First-principles data

PtPTe (space group Pbcn, orthorhombic)
functional: r²SCAN+rVV10
intralayer electron effective mass: 0.74 m_e
electron effective mass m_n* (density of states): 2.0 m_e
CB effective density of states at room temperature: 7.1e+19 cm^-3
CB1–CB2 separation: 0.00 eV
hole mass: 1.2 m_e
in-plane m_h*: 3.6 m_e

Mg3PN (space group R-3c, rhombohedral)
functional: r2SCAN meta-GGA
electron occupation of the 3p subshell per phosphorus atom: 5.0
centroid of the occupied P 3p PDOS (E_VBM = 0): -2.11 eV
electron occupation of the 2p subshell per nitrogen atom: 5.1
centroid of the occupied N 2p PDOS (E_VBM = 0): -2.85 eV

Y2IrAuC (space group P4/mmm)
functional: r2SCAN meta-GGA
free-carrier plasma frequency: 4.27 eV
square root of the mean-square Fermi velocity: 6.57 ×10⁵ m/s
product of electrical resistivity ρ and carrier mean free path λ: 18.7 ×10⁻¹⁶ Ω m²
minimum plasma energy ħω_p: 4.19 eV
maximum plasma frequency: 4.41 eV
electrical resistivity times electron mean free path (ρ·λ) for transport along the best axis: 16.5 ×10⁻¹⁶ Ω m²

Ru2MnCsO8 (space group P-1, triclinic)
functional: HSE06 hybrid DFT
computed energy band gap: 1.80 eV

SrMn(PO4)2 (space group C2/m)
functional: r²SCAN+U
elastic stiffness C11: 134 GPa
elastic stiffness C12: 59.6 GPa
elastic stiffness C13: 27.7 GPa
elastic stiffness C22: 260 GPa
elastic stiffness C23: 63.1 GPa
elastic stiffness C33: 135 GPa

Cs4PoSe (space group P4/mmm)
functional: r²SCAN+rVV10
average volume of cesium atoms by Bader partitioning: 43.0 Å3
average volume of polonium atoms by Bader partitioning: 69.8 Å3
average volume of selenium atoms by Bader partitioning: 53.1 Å3

ZnMg4La5 (space group P4/mmm, tetragonal)
functional: r2SCAN meta-GGA
compression modulus: 36 GPa

CuCr3Ta2 (space group P63/mmc, hexagonal)
functional: r2SCAN meta-GGA
free-carrier plasma frequency: 3.52 eV
square root of the mean-square Fermi velocity: 2.63 ×10⁵ m/s
product of electrical resistivity ρ and carrier mean free path λ: 11.4 ×10⁻¹⁶ Ω m²
minimum plasma energy ħω_p: 3.48 eV
maximum plasma frequency: 3.54 eV
electrical resistivity times electron mean free path (ρ·λ) for transport along the best axis: 11.2 ×10⁻¹⁶ Ω m²

USc2K2Se6 (space group C2/m, monoclinic)
functional: HSE06 hybrid DFT
computed energy band gap: 2.35 eV

CaBi2Se4 (space group R-3m)
functional: r²SCAN shifted to the HSE06 gap with spin–orbit coupling
computed absorption onset energy minus bandgap: 0.14 eV
threshold energy for direct absorption of 10 per micrometer: 1.59 eV
α_direct at λ = 589 nm: 21 per μm
ideal solar cell efficiency for a 0.5 μm thick absorber with direct absorption only: 17.7 %

RbAgIBr6 (space group Imm2)
functional: r²SCAN+rVV10
I-site V_zz: -151 ×10²¹ V/m²
η_Q(I): 0.03
absolute value of the nuclear quadrupole coupling constant of iodine: 2514 MHz
highest-frequency I NQR line: 754 MHz

La3Ga4Sn2 (space group C2/m)
functional: r2SCAN meta-GGA
compression modulus: 64 GPa

Al2ZnMg (space group Pnma, orthorhombic)
functional: r2SCAN meta-GGA
DOS at the Fermi level: 0.31 per eV per atom

Ga9Rh2Y3 (space group Immm, orthorhombic)
functional: r2SCAN meta-GGA
modulus of rigidity: 67.0 GPa
elastic modulus: 167 GPa
Poisson coefficient: 0.24
mass density: 7.41 g cm⁻³
bulk modulus B: 108 GPa
universal elastic anisotropy index: 0.33

In6Sr (space group P4/nbm, tetragonal)
functional: r2SCAN meta-GGA
absorption cross section per unit volume of a small sphere in water from 400 to 700 nm: 9.9 μm²/μm³
absorption cross section per unit volume of a small sphere in water from 700 to 1350 nm: 3.2 μm²/μm³

InZn2LiTe4 (space group I-42m, tetragonal)
functional: r²SCAN with spin–orbit coupling
SO split-off energy: 0.86 eV
valence-band spin splitting: 0.00 meV
VB spin-splitting coefficient α: 0.06 eV Å
SOC-induced conduction-band spin splitting: 0.00 meV
conduction-band spin-splitting constant α: 0.06 eV Å